Computed values

Stillinger-Weber (force field) run on Cd2Hg2ZnS5 [I-4m2] finished: bulk modulus B = 69 GPa
HISS run on Rb2PdSSe [Imm2, orthorhombic], neutral missing Pd atom, 35-atom cell (remark: doubtful: the run may have ended in a false, metastable or unconverged electronic or spin state) finished: theoretical largest eigenvalue gap in the neighborhood of the Fermi level = 1.647 eV, theoretical highest occupied to lowest unoccupied eigenvalue gap = 1.647 eV, cell spin magnetic moment = 2 μB
DFT (PBEsol) run on KLaTi2O6 [P4/mmm, tetragonal], neutral missing Ti atom, 40-atom cell (remark: doubtful: the moment doesn't fit the electron count, so bands are partly filled on this k-mesh) finished: cell spin magnetic moment = 3.558 μB, largest local magnetic moment (spin contribution) = 0.648 μB
DFT (PBEsol) run on (100)-oriented AgSbS2 surface [P4mm, tetragonal], 5.5 Å film finished: conduction band minimum below the vacuum level = 4.19 eV
HISS run on MgSc2In [P4/mmm, tetragonal] finished: average DOS within approximately ±0.4 eV of the Fermi level = 0.500 states/eV per atom
rMS-RPBEl run on La2InSi2 [P4/mbm], neutral Si vacancy, 30-atom cell finished: average DOS within approximately ±0.4 eV of the Fermi level = 0.469 states/eV per atom
WC run on Sr2CaNbO6 [P21/c, monoclinic], neutral missing Nb atom, 40-atom cell finished: average DOS within approximately ±0.4 eV of the Fermi level = 0.245 states/eV per atom
r2SCAN meta-GGA run on BaPtAuBi2, thin film exposing the (100) face, about 10 Å thick (on the ordered crystal's own axes), with Sb for the outermost Bi finished: average DOS within approximately ±0.2 eV of the Fermi level = 0.361 states/eV per atom